compound	case	method	remark	most stable defect charge state with the Fermi energy at the valence-band maximum of GaN [e]	stable charge state at the CBM of GaN [e]
a Ga vacancy near the interface of Al2SiO5 on GaN(0001)	0.8 Å into the GaN from interface 1, the Ga face, (0001), of GaN against Al2SiO5, at a site bonded to 3 N + 1 O	TASK	one site in one model; shallow levels aren't counted; the defect moves or rebonds away from this site; includes a wider rearrangement of the stack	3	-3